Simulation summary

amorphous gallium zinc oxide with an atomic Ga:Zn ratio of 2:1, O atom (bonded to 2 Ga and 1 Zn at 1.83 to 1.94 Å) (the lower in coupling of 2 such), non-defective cell, melt-quench realization 4 by r²SCAN with semicore states (remark: such values missed their lab check; a learned potential made the glass) → ¹⁷O NMR quadrupolar coupling parameter C_Q 4.92 MHz
aqueous oxidation of the Si-As bond of SiH2(OH)-AsH2 (a cluster model of arsenic-doped silicon) by H2O2 with HCl, 3 additional explicit water molecules, 1 M preassociated etchant, stepwise oxidation by r²SCAN-D4/SMD//B3LYP-D4 (remark: this method missed its lab check; no saddle was found, so a constrained structure stands in for it) → G(TS1) − G(separated reactants) for Si–O formation at 25 °C 52.5 kJ mol⁻¹
CoSi2 (space group Fm-3m), randomly placed F atoms on Co sites, 2.9 per 100 lattice sites, or 9% of the Co sites by PBEsol (remark: many defects may have changed form on relaxing; not fully relaxed) → shortest F–F distance 4.66 angstrom, closest F···Co contact 2.80 angstrom, closest F···Si contact 1.76 angstrom, shortest Co–Co distance 3.62 angstrom, closest Co···Si contact 2.18 angstrom, shortest Si–Si distance 2.43 angstrom
ZnInGaO4 (space group R3m), interstitial Si, ordered model, charge +4, no free-carrier scattering, 1e20 defects/cm³, averaged over directions by r²SCAN + T-matrix and Boltzmann transport (remark: this method missed its lab check on dopants that give free carriers; the defect's scattering is probably a little low; the real, disordered material conducts heat much less well; rough, as an atom is too loosely held to be harmonic; its structure depends on the supercell's size) → lattice thermal conductivity κ_L at 300 K for a boundary mean free path of 20 nm 3.86 W/(m K), lattice thermal conductivity κ_L at 300 K for a boundary mean free path of 100 nm 5.39 W/(m K), lattice thermal conductivity κ_L at 300 K for a boundary mean free path of 1000 nm 7.06 W/(m K)
free-standing (110) slab of tetragonal (P42/nmc) Hf0.5Zr0.5O2 with 6 cation layers, indices based on a 3.6 × 3.6 × 5.2 Å unit cell, alternating Hf/Zr layers, 1 NH substituted for O per 26 Å² on each side by HSE06 on r²SCAN+rVV10 geometries (remark: not checked against measurements; the bare film is only metastable; it may have no barrier to the lower form; sensitive to the arrangement of H; only metastable) → ionisation energy minus that of the adsorbate-free film (taken from the bulk valence band edge, mean of both sides) -1.17 eV
clean monoclinic ZrO2(-111) slab, surface Zr atom (bonded to 6 O, and to C and F of the adsorbate; 1.3 Å below the adsorbate-free surface's top heavy atom) beside intact adsorbed hexafluorobutadiene, areal coverage of 0.75 per square nanometer by r²SCAN on r²SCAN+rVV10 geometries (remark: at best metastable, as a reacted form is lower) → Zr Bader charge (ground state) 2.60 e, Bader charge on core-ionised Zr, counting the hole's positive charge 2.60 e
SiH2CH3 adsorbed on Ru/Si-terminated CsCl-type RuSi(110) precovered with 6.2 CO per nm², in-plane cell area 0.97 nm² by rev-vdW-DF2 (remark: this method missed its lab check on clean surfaces) → formation energy referenced to gas-phase CH4, SiH4 and H2 -0.90 eV, ΔΔE_ads vs. clean surface (positive = weaker binding) 0.26 eV
polar Pca2_1 Hf0.5Zr0.5O2(001) slab between two RuAl(110) electrodes held at the same potential, 8 cation planes thick, ordered alloy, CsCl-type RuAl strained to fit the film, abrupt single-domain model, polarization counted from cubic fluorite, with 1 O removed for each outermost cation at its top interface by r²SCAN+rVV10 (remark: not checked against measurements) → difference in average electron barrier height of the two interfaces (polarization up minus down) -0.76 eV, energy per unit area for upward polarization relative to downward 0.46 J m-2, top-electrode voltage that equalises the energies of the two polarisation states (to first order) -0.47 V
RhSi (space group Pnma), Mg migration by the vacancy mechanism, on Si's site, paired with a vacancy of Si, axes b < a < c by r²SCAN (remark: not checked against measurements) → solute–vacancy binding energy (positive = attractive) 0.28 eV
Zr(CH3CH(CH2)CH3)I3 adsorbed on Al-terminated D023-ZrAl3(110) by r²SCAN+rVV10//rev-vdW-DF2 (remark: the same calculation in rev-vdW-DF2 missed its lab check) → formation energy w.r.t. Zr(s) + CH4(g) + HI(g) + H2(g) -4.09 eV
wurtzite AlN (space group P63mc), Sb on N's site, net spin 2 μB at charge +2 and 1 μB at charge +1 by HSE06 (remark: the spin is unsure; such energies were too low in their lab check) → vertical PL energy, conduction band electron captured by the defect at q = +2 3.52 eV, E_abs for electron photoemission to the conduction band from q = +1 (vertical) 4.83 eV, vertical transition energy for radiative hole capture, initial charge state +1 0.76 eV, vertical photoionization energy for hole emission from charge state +2 2.07 eV
amorphous indium zinc oxide with an atomic In:Zn ratio of 1:3, O atom (bonded to 1 In and 3 Zn; 3.12 Å from the defect) at an O vacancy with one H 3.4 Å away (charge -1; as H on metal; the missing O was bonded to 4 Zn; the metals nearest to the vacant site are In at 1.8 Å, Zn at 1.9 Å, Zn at 1.9 Å, Zn at 2.7 Å and Zn at 3.1 Å) by HSE06 on r²SCAN geometries (remark: such values missed their lab check; a learned potential made the glass; it may ionize in a larger cell; metals trap two of the electrons, and in HSE06 such forms are almost never as stable as charge +1) → ¹⁷O NMR quadrupolar coupling parameter C_Q -1.47 MHz
Zr-O bond breaking by HF(aq) in ZrO2 modeled as a Zr(OH)3-OZr(OH)3 cluster, no further explicit waters, etchant at 1 mol/L, a path on which the metal first binds the new group by ωB97M-V/SMD//B3LYP-D4 (remark: this method missed its lab check; includes the metal's uptake of water; the metal may hold too few waters; forms with a further bridge, which can be much lower, were left out) → electronic energy of the pre-reaction complex with respect to the separated reactants -48.1 kJ mol⁻¹, electronic energy change from the isolated reactants to the first TS (zirconium–fluorine bond formation and hydrogen transfer) -43.9 kJ mol⁻¹, electronic energy of INT1 (scissile bond intact, new group other than water bound to the metal) relative to the isolated reactants -124.3 kJ mol⁻¹, electronic energy of the second transition state (hydrogen transfer) with respect to the isolated reactants -49.4 kJ mol⁻¹, electronic energy ΔE of intermediate 2 measured from the isolated reactants, with the bond retained and a new non-aqua ligand on the metal -98.9 kJ mol⁻¹, electronic energy of the third saddle point (Zr-O breaking) relative to the separated-reactant limit -64.2 kJ mol⁻¹
one Ca atom on free-standing monolayer GaS with one S vacancy in the upper face by RPBE on r²SCAN+rVV10 geometries (remark: the same calculation in r2SCAN+rVV10 missed its lab check; a lower state that displaces an atom of the sheet isn't counted) → binding energy at the most stable site, relative to the free atom (positive = bound) 2.04 eV, energy change from an adatom on the pristine sheet to the most stable site -0.93 eV
4H-silicon carbide, C antisite on the Si site next to N substituting for C, 4H polytype, charge -1, on the Si site with 4 C at 1.88 to 1.89 Å and the C site with 4 Si at 1.88 to 1.90 Å, atom: N with 3 Si at 1.77 Å, part of the defect by HSE06 ΔSCF on r²SCAN geometries (remark: such values missed their lab check) → N 1s XPS chemical shift vs. N on the C site (q = +1) -2.40 eV
the reaction CH3CCCCH2* → CH3CC* + CH2C* on Al/Rh-terminated RhAl(110) precovered with 15.8 Al per nm², 1.01 nm² cell by r²SCAN+rVV10//rev-vdW-DF2 (remark: not checked against measurements; the surface itself rearranges) → energy change of the surface reaction, each species adsorbed on its own -0.17 eV
amorphous 2:1:3 indium-gallium-zinc oxide, Zn atom (with a share of the trapped electrons; neighbours O at 2.00, 2.02 and 2.09 Å; nearest metal In at 2.70 Å; 4.98 Å from the defect) at interstitial H (charge -1; as a hydroxyl; nearest metals Zn at 2.5 Å, Zn at 2.5 Å, In at 2.7 Å, Ga at 2.7 Å and Zn at 3.2 Å) by LAK on r²SCAN geometries (remark: such values missed their lab check; a learned potential made the glass; it may ionize in a larger cell; metals trap two of the electrons, and in HSE06 such forms are almost never as stable as charge +1) → ⁶⁷Zn quadrupole coupling constant (C_Q) 9.7 MHz, EFG asymmetry parameter η 0.67
amorphous In-Zn oxide (In:Zn = 2:1), Zn atom (bonded to 4 O; 2.37 Å from the defect) at interstitial H (charge -1; as a hydroxyl; nearest metals Zn at 2.4 Å, In at 2.6 Å, In at 2.7 Å, Zn at 2.8 Å and In at 2.9 Å) by r²SCAN (remark: such values missed their lab check; a learned potential made the glass; it may ionize in a larger cell; metals trap two of the electrons, and in HSE06 such forms are almost never as stable as charge +1; includes a lasting rearrangement of the glass) → ⁶⁷Zn quadrupole coupling constant (C_Q) 18.6 MHz, EFG asymmetry parameter η 0.71
hydroxylated wurtzite ZnO(0001) (5.6 bridging OH/nm²), surface Zn atom (bonded to 3 O, and to O of the adsorbate; 1.4 Å below the adsorbate-free surface's top heavy atom) beside the adsorbed product of the step O-SnMe(NMe2)2* + H2O → O-SnMe(NMe2)(OH)* + HNMe2 (earlier: SnMe(NMe2)3 binds at O-H and loses NMe2 as HNMe2), areal coverage of 0.92 per square nanometer by r²SCAN+rVV10 (remark: the slab has an unscreened polarization field; the product may have lower forms) → shortest Zn–O bond length 1.94 angstrom, largest bond length d(Zn–O) 1.98 angstrom, Zn–O(ads) bond length 2.05 angstrom
IrAl (space group Pm-3m), Na diffusion via vacancies, replacing aluminum, with an aluminum-site vacancy as its partner by r²SCAN → Bader charge on Na at the saddle point 0.76 e, Na magnetic moment at the saddle point 0 Bohr magnetons, saddle-point relaxation volume 2.9 Å^3, minimum Na-Ir distance at the transition state 2.65 angstrom, minimum Na-Al distance at the transition state 2.95 angstrom
layered hexagonal GaN alloyed with Zn and Ti (16.7% and 16.7% of the cation sublattice, respectively), flat layers imposed, epitaxial constraint: wurtzite-phase (0001), biaxial strain +2%, single quasirandom configuration, Ga32Zn8Ti8N48 by r²SCAN+rVV10 → effective coordination number of N 3.4, average bond length of N 1.916 angstrom
gaseous As(NHtBu)2, name: bis(tert-butylamido)arsenic by ωB97M-V//ωB97X-D3(BJ) (remark: not checked against measurements) → adiabatic electron affinity (AEA) 0.87 eV
zinc-blende indium phosphide, C substituting for P next to a P vacancy, Q = +1, S = 1/2, point group ~Cs by r²SCAN on HSE06 geometries (remark: this charge is never the stable one) → total carbon spin population 0.01 electrons, total indium spin population 0.69 electrons, total phosphorus spin population 0.30 electrons
amorphous indium gallium oxide with an atomic In:Ga ratio of 1:5, O atom (bonded to 1 In and 2 Ga; to 2 In and 2 Ga without the defect; 3.22 Å from the defect) at an O vacancy (charge +2; the missing O was bonded to 3 Ga; nearest metals Ga at 2.1 Å, Ga at 2.5 Å, Ga at 2.8 Å, Ga at 3.1 Å and Ga at 3.2 Å) by r²SCAN (remark: such values missed their lab check; a learned potential made the glass) → ¹⁷O NMR quadrupolar coupling parameter C_Q 4.68 MHz, EFG asymmetry parameter η 0.57